CuIrBa (C2/m), (100) slab, 5.3 Å thin film
functional: MS1
work function: 2.18 eV

GaTi3 (Pm-3m), (111) slab, 9.2 Å thin film
functional: r²SCAN
surface energy: 2.00 J/m²

Rh2YCa (P4/mmm), neutral vacancy on the Ca sublattice, supercell of 32 atoms
functional: PBEsol
density of states within about 0.4 eV of the Fermi level: 0.479 states/eV per atom

Zr9Hf3O4 (R32)
functional: r²SCAN+D3(BJ)
density of states within about 0.4 eV of the Fermi level: 0.526 states/eV per atom

MnYCsBr6 (P312), (11-20) slab, 14.0 Å thin film
functional: PBEsol
net moment: 0.56 μB per atom

Ti4MgN5 (Immm)
functional: PBEsol
density of states within about 0.4 eV of the Fermi level: 0.307 states/eV per atom

InCoTi2 (C2/m)
functional: PBEsol
energy of formation: -0.32 eV per atom

CrLi2Cl4 (C2/c), K replacing Li (6-fold site), 1 in every 8 substituted
functional: ωB97X
remark: not the ground state; doubtful
computed widest gap near the Fermi level: 8.887 eV

Li3PS2O2 (Fmm2)
functional: HSE06
computed band gap: 4.47 eV

SnZrTe4 (Cmc2_1), isolated sheet, number of layers: 1
functional: r²SCAN+D3(BJ)
ionization potential: 4.87 eV

ZnPd3Mg2 (P4/mmm), (101) slab, 11.4 Å thin film
functional: LDA
remark: doubtful
density of states within about 0.2 eV of the Fermi level: 0.340 states/eV per atom

SrSbAsO6 (P312), (11-20) slab, 10.2 Å thin film
functional: SCAN+rVV10
electron affinity: 4.51 eV

UCoP2 (P4/nmm), (100) surface, 3.7 Å film
functional: PBEsol
mean distance to the nearest neighbour: 2.312 Å
distance between the film's outermost nuclei: 2.907 Å
shortest distance between two atoms: 2.162 Å

Pd3Pt4Ir (C2/m)
functional: r²SCAN+D3(BJ)-ATM
density of states within about 0.4 eV of the Fermi level: 1.390 states/eV per atom

AlBa2 (I4/mmm), Hg replacing Al, 1 in every 9 substituted
functional: r²SCAN+SOC
density of states within about 0.4 eV of the Fermi level: 0.837 states/eV per atom

Sn3InAg (C2/m), (110) slab, 12.7 Å thin film
functional: r²SCAN+SOC
work function: 4.21 eV

Cd3PI3 (Pm), Ga replacing Cd (site 2 of 3), 1 in every 12 substituted
functional: HSE06
computed widest gap near the Fermi level: 1.178 eV
computed gap between filled and empty levels: 0.647 eV
net spin moment of the cell: 1 μB
largest spin moment on one atom: 0.248 μB

Zn2NBr (Pna2_1), (100) slab, 15.5 Å thin film
functional: HISS+SOC
electron affinity: 3.43 eV

YMg6Ca2 (P6/mmm)
functional: r²SCAN
density of states within about 0.4 eV of the Fermi level: 0.767 states/eV per atom

GaFrSSe (P-1)
functional: PBEsol
hole mass (harmonic mean over directions): 1.325 m_e
shear modulus (Hill average): 7.04 GPa
Young's modulus (Hill average): 18.31 GPa
Poisson's ratio (Hill average): 0.300
longitudinal speed of sound in a polycrystal: 2.190 km/s

C15 ZrCo2 (Fd-3m), Y substituting for Zr, 1 in 8
functional: r²SCAN
density of states within about 0.4 eV of the Fermi level: 1.204 states/eV per atom

Al2NiIr2Ru3, slab model of the (110) surface, approximately 8 Å thick, indexed in the ordered unit cell, with Ga on the outermost Al sites
functional: HSE03
computed band gap: 0.00 eV

SnGe3Se3Te (R3m), Sb replacing Sn, 1 in every 4 substituted
functional: HSE06
computed widest gap near the Fermi level: 0.386 eV
computed gap between filled and empty levels: 0.000 eV

Na4H4Cl5F3 (Cm)
functional: r²SCAN
mean electron mass: 0.49 electron masses